{"compound": "MgZn7Se8", "space_group": "F-43m", "system": "Sb on Mg's site, an ordered alloy, with the pure elements as reservoirs", "method": "r²SCAN with HSE06 band edges", "remark": "not checked against measurements", "energy of defect formation with the Fermi level at the gap centre [eV]": 3.96, "favored charge state for the Fermi level at the gap center [e]": 1}
{"compound": "gaseous Mn(CO)(CNMe)", "system": "name: carbonyl(methyl isocyanide)manganese", "method": "ωB97M-V//ωB97X-D3(BJ)", "remark": "not checked against measurements; a ground state's spin is unsure; spin-contaminated", "adiabatic electron affinity EA_ad [eV]": 0.85}
{"compound": "C diffusion along the coincidence interface of Rh(111) with N-terminated WC-type TaN(0001)", "system": "matched at 16:13 surface cells, rotated by 13.9°, TaN strained by 1.5% and 1.5%", "method": "DFT-PBEsol", "remark": "the same calculation in r2SCAN missed its lab check; an idealized interface", "activation energy for migration of interstitial C along [-101] [eV]": 1.47, "activation energy for migration of interstitial C along [1-21] [eV]": 1.47}
{"compound": "ferroelectric orthorhombic hafnia", "system": "Fe interstitial", "method": "DFT (r2SCAN)", "remark": "this charge state isn't settled", "QTAIM charge of the Fe atom with the defect in the 0 charge state [e]": 0.56}
{"compound": "amorphous In-Ga-Zn oxide (In:Ga:Zn = 1:2:1)", "system": "H atom (of a hydroxyl; nearest O at 0.990 and 1.73 Å; its O has Ga at 1.95 Å (which has 5 O), Zn at 1.97 Å (4 O)) at interstitial H (charge +1; as a hydroxyl; nearest metals Zn at 2.2 Å, Zn at 2.6 Å, Ga at 2.7 Å, Ga at 2.8 Å and In at 2.9 Å)", "method": "LAK on r²SCAN geometries", "remark": "such values missed their lab check, which had only other elements; a learned potential made the glass", "nuclear quadrupole coupling constant C_Q of ²H [MHz]": 0.210, "asymmetry ηQ of the quadrupole coupling tensor": 0.05}
{"compound": "adsorbate-free W(110) surface", "system": "ordered monolayer of the phosphonic acid C11H26NO3P (R-PO(OH)2 → RPO3H* + ½ H2, R = 11-aminoundecyl), 3.54 molecules per nm², 1 per cell", "method": "rev-vdW-DF2", "gauche defect count of the molecular tails [per cell]": 0, "mean number of adsorbate–substrate bonds [per molecule]": 2, "average O(molecule)–W(surface) bond distance [Å]": 2.14}
{"compound": "a shorted capacitor of wurtzite Al0.67Sc0.33N (0001) on Pt(111) and under Au(111)", "system": "8 cation planes thick, ordered alloy with zigzag chains of the rarer cation, fcc Pt and fcc Au strained to fit the film, abrupt single-domain model, polarized away from the top interface, planes counted from the interface that the polarization points away from", "method": "r²SCAN+rVV10", "remark": "not checked against measurements", "average cation charge from Bader analysis in cation layer 1 [e]": 2.24, "average cation charge from Bader analysis in cation layer 2 [e]": 2.24, "average cation charge from Bader analysis in cation layer 3 [e]": 2.24, "average cation charge from Bader analysis in cation layer 4 [e]": 2.24, "average cation charge from Bader analysis in cation layer 5 [e]": 2.24, "average cation charge from Bader analysis in cation layer 6 [e]": 2.24}
{"compound": "the aqueous oxidation of the Si-Si bond of SiF3-Si(SiH3)2GeH3 (a cluster model of SiGe) by peracetic acid", "system": "3 further explicit waters, etchant at 1 mol/L, multistep oxidation", "method": "PBE0-D3(BJ)/SMD//B3LYP-D4", "remark": "this method missed its lab check", "Gibbs free energy of association of the separated reactants into the reactant complex at 25 °C [kJ/mol]": 31.5, "ΔG at 25 °C from the separated reactants to the first transition state (Si–O bond formation with hydrogen transfer) [kJ/mol]": 34.8, "Gibbs free energy change for forming the intermediate adduct from the separated reactants at 25 °C [kJ/mol]": 24.8, "ΔG(25 °C) for separated reactants → TS2 (Si–Si and O–O cleavage with Si–O formation and H transfer) [kJ/mol]": 35.2, "free energy of the product complex with respect to the isolated reactants at 25 °C [kJ/mol]": -463.1}
{"compound": "4H-SiC(000-1) with one H on each top C atom, after adsorbing 6.1 HF per nm²", "system": "0.98 nm² cell", "method": "HSE06//r²SCAN+rVV10", "remark": "a rebuilt layer, which a real surface needn't reach; on the hexagonally stacked one of this polytype's two terraces; r2SCAN+rVV10 missed its lab check on level shifts", "vacuum level offset between the modified and unmodified surfaces (modified minus unmodified), referenced to the bulk-like region of the slab [eV]": 1.53}
{"compound": "β-ZrF4(100)", "system": "reaction Zr* + 4 F* + 3 Hacnac(g) → Zr vacancy + ZrF(acnac)3(g) + 3 HF(g) (acnac = 4-iminopent-2-en-2-olate) at a top Zr atom (originally bonded to 6 F), 1.54 nm² cell", "method": "rev-vdW-DF2//r²SCAN+rVV10", "remark": "r2SCAN+rVV10 missed its lab check on which materials etch", "ΔE_rxn per atom removed (overall reaction) [eV]": 3.23}
{"compound": "diamond-cubic germanium", "space_group": "Fd-3m", "system": "P at a substitutional site neighboring In at a substitutional site, at the measured lattice, charge 0, C3v symmetry, local vibrational mode: the 2nd highest of 2", "method": "DFT (r2SCAN)", "harmonic frequency [cm⁻¹]": 337, "harmonic vibrational frequency (64-site supercell, single k-point) [cm⁻¹]": 337}
{"compound": "reaction CH₃NCH* + O* → CH₃NC* + OH* on the Ni(111) surface", "method": "rev-vdW-DF2", "dTS(C-H), breaking bond [Å]": 1.39, "dTS(H-O), forming bond [Å]": 1.25, "magnitude of the imaginary frequency at the transition state in the rigid-slab approximation [cm⁻¹]": 1550, "net atomic Bader charges summed over the adsorbate in the transition state [e]": -1.00, "zero-point energy correction to the forward activation energy [eV]": -0.18}
{"compound": "Nb₂O₅ glass", "system": "reaction Nb-O + CH3OH → Nb-OCH3 + H-O of one molecule with one Nb-O bond, at one 1.83 Å bond picked as typical, with the attacked Nb bonded to 5 O, and the leaving O to 2 Nb at an angle of 136° to the bond", "method": "r²SCAN+rVV10", "remark": "not checked against measurements; a learned potential made the glass; other bonds change too; the search is unsure in glasses with a metal; includes a lasting rearrangement of the glass", "energy of the pre-reaction complex relative to the gas-phase molecule and the bare glass [eV]": -0.41}
{"compound": "α-tantalum", "system": "Cr–vacancy pair moving on the Ta sublattice, path: the lowest for long-range travel", "method": "RPBE", "migration barrier Em [eV]": 1.23}
{"compound": "gas-phase ligand exchange between SiH₂(OCH₃)₂ and AlH₃ to form SiH₃OCH₃ and AlH₂(CH₃O)", "method": "PW6B95-D3(BJ)//ωB97X-D3(BJ)", "remark": "not checked against measurements", "ΔrH(298 K) [kJ/mol]": -25.9}
{"compound": "amorphous indium-zinc oxide (1:5 In:Zn)", "system": "Zn atom (neighbours O at 1.94, 2.00 and 2.01 Å; H at 1.74 Å; nearest metal Zn at 2.74 Å; 1.74 Å from the defect) at an O vacancy holding one H (charge +1; as H on metal; the missing O was bonded to 2 In and 1 Zn; nearest metals Zn at 2.0 Å, In at 2.1 Å, In at 2.5 Å, Zn at 2.8 Å and Zn at 3.2 Å)", "method": "r²SCAN ΔSCF", "remark": "not checked against measurements; a learned potential made the glass; without the cell's charged background, about 0.2 eV higher per unit of positive charge", "ΔEB(Zn 2p) with respect to the pristine-film Zn average [eV]": 0.25}
{"compound": "reaction PtCl2(CO)2* → PtCl2(CO)* + CO* on Si-terminated PtSi(011) (axes b < a < c) precovered with 3.8 N(CH3)2 per nm²", "system": "1.58 nm² cell", "method": "harmonic transition-state theory on r²SCAN+rVV10//rev-vdW-DF2", "remark": "the same calculation in rev-vdW-DF2 missed its lab check on clean surfaces' barriers; an adsorbed state may be short-lived; it may split as it lands; DFT didn't follow the whole path; may be too fast, as any rise to the separated fragments isn't counted", "log10 of the forward rate constant in s⁻¹ at 200 °C": 9.0, "log10 of the forward rate constant in s⁻¹ at 300 °C": 9.8, "log10 of the forward rate constant in s⁻¹ at 400 °C": 10.4}
{"compound": "gas-phase protolysis Ni(CH2CHCH2)Cp + PH3 → Ni(PH2)Cp + CH3CHCH2", "method": "PW6B95-D3(BJ)//ωB97X-D3(BJ)", "remark": "the same calculation in ωB97M-V missed its lab check on activation energies", "298 K activation enthalpy for the singlet channel measured from the separated-reactant asymptote [kJ/mol]": 71.0}
{"compound": "the reaction RuCl2(CO)3* + AlH3* → RuCl(CO)3* + AlH3Cl* on Ru(0001)", "method": "harmonic transition-state theory on optB88-vdW//rev-vdW-DF2", "remark": "the same calculation in rev-vdW-DF2 missed its lab check on barriers; a ligand is bound by another atom than usual; the saddle has no imaginary mode on a rigid slab; the saddle is mainly another motion than the bond's breaking", "300 °C reverse rate constant per site at unit coverages, log10(k/s⁻¹)": -0.1}
{"compound": "an extra Co atom in amorphous Ge2As3Se5", "system": "charge +3, Fermi level at mid-gap, mean over cells' lowest sites", "method": "PBEsol on r²SCAN geometries", "remark": "not checked against measurements; a learned potential made the glass; the guest binds to a flaw of the glass in some cells; charge or spin leaves the guest in some cells", "insertion energy relative to bulk Co [eV]": 1.68, "solution energy relative to an isolated Co atom [eV]": -4.15}
{"compound": "Si(111) surface capped with one H per outermost atom and then modified by adding HF at an areal density of 5.2 nm⁻²", "system": "recoil ejection of SiF3 from the surface, kick along the outward normal to the group SiF3 as a whole, which has 1 Si-Si bond to the surface and whose Si lies 1.13 Å below the highest atom, 1.15 nm² cell at 0 K, one trajectory after a recoil of 6.271 eV, the departing fragment being the kicked atoms with any ligands that hung on them, less any that have broken away", "method": "r²SCAN molecular dynamics", "decelerating force on the departing fragment at 146.8 fs [eV/Å]": 0.06, "decelerating force on the departing fragment at 191.8 fs [eV/Å]": 1.42}
{"compound": "HfSiO4", "space_group": "I41/amd", "system": "B on Si's site next to F on O's site, in its lowest form at each charge", "method": "hybrid DFT (HSE06)", "remark": "the supercell may bias an open shell's anisotropy; not checked against measurements", "CTL (+1/0) referenced to the valence band edge, cell volume changed hydrostatically by -1.5% [eV]": 0.334, "CTL (+1/0) referenced to the valence band edge, cell volume changed hydrostatically by +1.5% [eV]": 0.419, "ε(+1/0) − E_VBM at -2% biaxial (001) strain [eV]": 0.325, "ε(+1/0) − E_VBM at +2% biaxial (001) strain [eV]": 0.406, "(+1/0) charge transition level above the VBM at -1% strain under uniaxial stress along [100], most favorable defect orientation [eV]": 0.377, "(+1/0) charge transition level above the VBM at +1% strain under uniaxial stress along [100], most favorable defect orientation [eV]": 0.400}
{"compound": "amorphous-Al₂O₃/bixbyite-In₂O₃(001) stack", "system": "In atom (bonded to 5 O at 2.14 to 2.33 Å and 1 In at 2.88 Å; 3.9 Å from the defect's centre; 1.3 Å into the bixbyite In2O3 from the interface) at an O vacancy with 2 N in place of 2 O beside it (charge +4; 0.9 Å into the amorphous Al2O3 from the interface) in a stack", "method": "r²SCAN ΔSCF on HSE06 geometries", "remark": "atoms' shifts narrowly missed their lab check; one small model of the interface; includes a wider rearrangement of the stack; atoms move off their sites", "core-level In 3d binding-energy shift (relative to the mean line inside the bixbyite In2O3 without the defect) [eV]": 1.16}
{"compound": "dinickel silicide (Ni₂Si)", "space_group": "Pnma", "system": "suspended 0.81 nm diameter [100]-oriented nanowire, 24 atoms per repeat, as Ni16Si8, 300 K, current along the wire", "method": "DFT (r2SCAN)", "remark": "not checked against measurements; partly reconstructed from the ideal cut; very sensitive to the Fermi level", "ballistic conductance at E − EF = -0.2 eV [G₀]": 2.94, "ballistic conductance at E − EF = -0.1 eV [G₀]": 3.25, "ballistic conductance at E − EF = +0.1 eV [G₀]": 3.98, "ballistic conductance at E − EF = +0.2 eV [G₀]": 5.21}